CCSD(T) with measured sublimation enthalpies gives the reaction MoO2I2(g) + H2O(g) → Mo(s) + 3/2 O2(g) + 2 HI(g) a reaction enthalpy at 298 K of 7.11 eV.
CCSD(T) with measured sublimation enthalpies gives the reaction Ru(Me-amd)2(CO)2(g) + SiH4(g) → Ru(s) + SiH3N(C(CH3)(NCH3))(CH3)(g) + CH3NHCHCH2(g) + CH2NH(g) + 2 CO(g) (Me-amd: N,N'-dimethylacetamidinate) a reaction enthalpy at 298 K of 1.74 eV.